DFT results

B on C's site with added H near the interface of SiO2 on the polar faces of 4H-SiC, 6.4 Å into the 4H-SiC from interface 1, the Si face, (0001), of 4H-SiC against SiO2
functional: HSE06
remark: one site in one model
total spin magnetic moment (q = -1): 1 μ_B
highest Hirshfeld atomic spin density, on Si, q = -1: 0.08 μ_B